DFT results

## Co (P63/mmc), (30-31) surface, unreconstructed, terrace ending in a close pair of planes, vicinal to (10-10), lowest-energy edge termination in PBEsol, whose least coordinated atom is Co with 8 neighbours
RPBE on rescaled PBEsol geometries results
remark: not checked against measurements
work function: 4.5 eV
experimental value: Co (phase not stated): work function = 5 eV (clean surface in vacuum)